First-principles data

When Cd on C's site in 4H-SiC (P63mc) (4H polytype, hexagonal (h) C site, neutral, 2 unpaired electrons, 1e20 defects/cm³) is calculated with HSE06 (partly with r2SCAN force constants) + T-matrix and Boltzmann transport (remark: the same calculation in r2SCAN missed its lab check; leaves out scattering by the defect's spin or reorientation; from a small supercell, whose images affect the defect strongly), the mean phonon-defect scattering rate from the mass change alone (2 THz) is 1.2 ns⁻¹, the mean phonon-defect scattering rate from the mass change alone (3 THz) is 8.9 ns⁻¹, the mean phonon-defect scattering rate from the mass change alone (4 THz) is 60 ns⁻¹, the mean phonon-defect scattering rate from the mass change alone (6 THz) is 330 ns⁻¹, the mean phonon-defect scattering rate from the mass change alone (8 THz) is 82 ns⁻¹ and the mean phonon-defect scattering rate from the mass change alone (12 THz) is 74 ns⁻¹.
We ran r2SCAN + T-matrix and Boltzmann transport on P on O's site in ZnInGaO4 (R3m) (ordered model, (3 Ga + 1 Zn)-coordinated O site, charge +1, P relaxed off the site, no free-carrier scattering, 1e20 defects/cm³) (remark: this method missed its lab check on dopants that give free carriers; the real, disordered material conducts heat much less well) and found that its mean phonon-defect scattering rate from the mass change alone (1.5 THz) is 0.024 ns⁻¹.